{"compound": "ZnTe (F-43m) with Al on 1.56% of the Zn sites (2.8×10²⁰ cm⁻³)", "system": "periodic array of neutral dopants, at the undoped r2SCAN+rVV10 lattice", "method": "DFT-r2SCAN", "remark": "not checked against measurements", "SOC-induced change in EF − E_CBM (undoped host, rigid-band approximation, same electron concentration) [eV]": -0.003}